Simulation summary

Q: What does PBEsol give for a (0001)-oriented CrIr3 surface (space group P6_3/mmc, #194) (film 8.5 angstroms in thickness)?
A: The net magnetic moment μ is 0.11 Bohr magnetons per atom.

Q: What does HISS give for a (10-10)-oriented Fe3Al2Si surface (space group P6_3/mmc, #194) (film 12.4 angstroms in thickness)?
A: The net magnetic moment μ is 1.20 Bohr magnetons per atom.

Q: What does PBEsol give for MnCu2Ga3 (space group P4/mmm)?
A: The net magnetic moment μ is 0.41 Bohr magnetons per atom.

Q: What does PBEsol give for CoPdNi4 (space group P3m1)?
A: The net magnetic moment μ is 0.75 Bohr magnetons per atom.